1. orthorhombic InB3AsBi3 [#38]: GGA-PBEsol bulk modulus 67 GPa
2. PtMnTe4 [P2/m]: r2SCAN+rVV10 (remark: not the ground state) density of states within about 0.2 eV of the Fermi level 0.342 states/eV per atom, spin polarisation near the Fermi level 57.03 %, largest spin moment on one atom 3.861 μB